Computed values

Formula & Space group & System & Functional & Remark & Result \\
\hline
4H-SiC & P63mc, hexagonal & P_{Si}–Cl_{C} complex, 4H polytype, charge +1, spin 1/2, on the hexagonal site of C and the hexagonal site of Si, about Cs symmetry, nucleus: C with 4 Si at 1.86 to 1.89 Å, 4.39 Å from the atom with the most spin, mean of 2 alike & r2SCAN on HSE06 geometries & - & spin-up minus spin-down electron count in the atom's Voronoi cell 0.013 electrons \\
HfZrO4 & Pc, monoclinic & W_{Hf}–Si_{Hf} complex, polar orthorhombic phase, Hf and Zr in alternate (001) planes, charge 0, spin 1, about C1 symmetry, nucleus: Zr with 7 O at 2.06 to 2.26 Å, 3.35 Å from the atom with the most spin & r2SCAN on HSE06 geometries & - & spin-up minus spin-down electron count in the atom's Voronoi cell 0.011 electrons \\
Si-I & - & Be_{Si}, charge -1, spin 1/2, about Cs symmetry, nucleus: Si with 1 Be at 2.21 Å and 3 Si at 2.35 to 2.38 Å, 3.64 Å from the atom with the most spin, mean of 2 alike & DD-PBE0 on HSE06 geometries & probably depends on the cell's size & spin-up minus spin-down electron count in the atom's Voronoi cell 0.026 electrons \\
m-ZrO2 & - & Y_{Zr}–Nb_{Zr} complex, charge -1, spin 1/2, about C1 symmetry, nucleus: Y with 7 O at 2.18 to 2.37 Å, part of the defect, 3.33 Å from the atom with the most spin & DD-PBE0 on HSE06 geometries & - & spin-up minus spin-down electron count in the atom's Voronoi cell 0.000 electrons \\
monoclinic HfO2 & P21/c & Nb on Hf's site next to Y on Hf's site, charge +1, spin 1/2, about C1 symmetry, nucleus: Hf with 7 O at 2.06 to 2.18 Å, 2.16 Å from the atom with the most spin & HSE06 & - & spin-up minus spin-down electron count in the atom's Voronoi cell -0.014 electrons; PAW-sphere s spin population of the atom -0.001 electrons; l = 1 component of the spin population in the atom's PAW sphere -0.001 electrons; d-projected spin magnetization within the atom's PAW sphere -0.014 electrons \\
ZB GaAs & - & Si_{As}–Ga_{As} complex, charge 0, spin 1/2, about C1 symmetry, nucleus: Ga with 3 As at 2.43 to 2.47 Å and 1 Ga at 2.52 Å, 2.52 Å from the atom with the most spin & PBEsol on HSE06 geometries & sensitive to the k-mesh & spin-up minus spin-down electron count in the atom's Voronoi cell 0.110 electrons \\
BN & F-43m & C on B's site next to C on B's site, charge -1, spin 1/2, about C1 symmetry, nucleus: C with 2 N at 1.43 to 1.44 Å and 1 C at 1.45 Å, part of the defect and with the most spin & r2SCAN on HSE06 geometries & this charge is never the stable one & spin-up minus spin-down electron count in the atom's Voronoi cell 0.512 electrons \\
cubic diamond (C) & - & H_{i}–Mg_{C} complex, charge +1, spin 1, about C3v symmetry, nucleus: C with 4 C at 1.50 to 1.55 Å, 2.34 Å from the atom with the most spin, mean of 3 alike & r2SCAN on HSE06 geometries & - & spin-up minus spin-down electron count in the atom's Voronoi cell 0.025 electrons \\
wurtzite AlN & P63mc, hexagonal & W_{Al}, charge -1, spin 2, about Cs symmetry, nucleus: W with 4 N at 2.03 to 2.17 Å, part of the defect and with the most spin & r2SCAN on HSE06 geometries & sensitive to the k-mesh & spin-up minus spin-down electron count in the atom's Voronoi cell 2.433 electrons \\
Ge-I & - & Mn_{Ge}, at the measured lattice, charge -1, spin 2, about Cs symmetry, nucleus: Ge with 3 Ge at 2.43 to 2.45 Å and 1 Mn at 2.50 Å, 2.5 Å from the atom with the most spin & HSE06 & - & spin-up minus spin-down electron count in the atom's Voronoi cell -0.191 electrons; PAW-sphere s spin population of the atom -0.018 electrons; l = 1 component of the spin population in the atom's PAW sphere -0.134 electrons; d-projected spin magnetization within the atom's PAW sphere 0.007 electrons \\
zinc-blende GaP & F-43m, cubic & Zn_{Ga}–Cd_{Ga} complex, charge -1, spin 1/2, about Cs symmetry, nucleus: P with 3 Ga at 2.33 to 2.35 Å and 1 Cd at 2.51 Å, 4.07 Å from the atom with the most spin & DD-PBE0 on HSE06 geometries & - & spin-up minus spin-down electron count in the atom's Voronoi cell 0.082 electrons \\
theta-Al2O3 & - & N_{O}–Hf_{Al} complex, charge -1, spin 1/2, on the Al site with 6 O at a mean 1.93 Å and the O site with 4 Al at a mean 1.93 Å, about Cs symmetry, nucleus: Hf with 1 N at 2.02 Å and 5 O at 2.04 to 2.29 Å, part of the defect and with the most spin & r2SCAN on HSE06 geometries & - & spin-up minus spin-down electron count in the atom's Voronoi cell 0.360 electrons \\
β-Si3N4 & P63/m & Re on Si's site, charge +2, spin 1/2, about Cs symmetry, nucleus: Si with 4 N at 1.71 to 1.79 Å, 3.17 Å from the atom with the most spin & DD-PBE0 on HSE06 geometries & - & spin-up minus spin-down electron count in the atom's Voronoi cell 0.007 electrons \\
zircon-type HfSiO4 & - & Co_{Hf}, charge +1, spin 3, about C1 symmetry, nucleus: Co with 5 O at 1.93 to 2.13 Å, part of the defect and with the most spin & DD-PBE0 on HSE06 geometries & a lower, rearranged state exists; the ground state is unsure & spin-up minus spin-down electron count in the atom's Voronoi cell 3.254 electrons \\
tetragonal rutile SnO2 & - & Zn_{Sn}, charge -1, spin 1/2, about Cs symmetry, nucleus: Sn with 6 O at 2.02 to 2.09 Å, 4.82 Å from the atom with the most spin, mean of 2 alike & r2SCAN on HSE06 geometries & - & spin-up minus spin-down electron count in the atom's Voronoi cell 0.000 electrons \\
zinc-blende SiGe & F-43m & Ga on Si's site next to Ga on Si's site, an ordered alloy, charge -1, spin 1/2, about C2v symmetry, nucleus: Si with 4 Ge at 2.37 to 2.41 Å, 2.37 Å from the atom with the most spin, mean of 2 alike & PBEsol on HSE06 geometries & the cell is far too small for this state & spin-up minus spin-down electron count in the atom's Voronoi cell 0.007 electrons \\
monoclinic Ga2O3 & - & Ag_{Ga}, charge 0, spin 1, on the Ga site with 6 O at a mean 2.00 Å, about Cs symmetry, nucleus: Ag with 6 O at 2.08 to 2.18 Å, part of the defect and with the most spin & DD-PBE0 on HSE06 geometries & - & spin-up minus spin-down electron count in the atom's Voronoi cell 0.863 electrons \\
bixbyite In2O3 & Ia-3, cubic & Vac_{In}–Zr_{In} complex, charge -1, spin 1/2, on the In site with 6 O at a mean 2.18 Å and the In site with 6 O at a mean 2.19 Å, about C1 symmetry, nucleus: In with 6 O at 2.10 to 2.27 Å, 2.22 Å from the atom with the most spin & DD-PBE0 on HSE06 geometries & this charge is never the stable one & spin-up minus spin-down electron count in the atom's Voronoi cell -0.006 electrons \\
wurtzite GaN & P63mc & Mn on Ga's site next to interstitial N, charge -1, spin 2, about Cs symmetry, nucleus: Mn with 5 N at 1.92 to 2.12 Å, part of the defect and with the most spin & HSE06 & - & spin-up minus spin-down electron count in the atom's Voronoi cell 3.962 electrons; PAW-sphere s spin population of the atom 0.026 electrons; l = 1 component of the spin population in the atom's PAW sphere 0.066 electrons; d-projected spin magnetization within the atom's PAW sphere 3.780 electrons \\
α-quartz SiO2 & P3221 & Ga on Si's site next to S on O's site, charge +2, spin 1/2, about C1 symmetry, nucleus: Si with 3 O at 1.58 to 1.60 Å and 1 S at 2.35 Å, 2.35 Å from the atom with the most spin & PBEsol on HSE06 geometries & - & spin-up minus spin-down electron count in the atom's Voronoi cell 0.003 electrons \\
α-quartz GeO2 & - & Y_{Ge}–N_{O} complex, charge +1, spin 1/2, about C1 symmetry, nucleus: Y with 5 O at 2.05 to 2.81 Å and 1 N at 2.37 Å, part of the defect, 2.37 Å from the atom with the most spin & DD-PBE0 on HSE06 geometries & a lower, rearranged state exists & spin-up minus spin-down electron count in the atom's Voronoi cell 0.004 electrons \\
zinc-blende InP & - & Vac_{In}–S_{P} complex, charge 0, spin 1, about Cs symmetry, nucleus: In with 4 P at 2.55 to 2.57 Å, 2.55 Å from the atom with the most spin, mean of 2 alike & HSE06 & the ground state is unsure & spin-up minus spin-down electron count in the atom's Voronoi cell 0.006 electrons; PAW-sphere s spin population of the atom -0.004 electrons; l = 1 component of the spin population in the atom's PAW sphere -0.003 electrons; d-projected spin magnetization within the atom's PAW sphere 0.010 electrons \\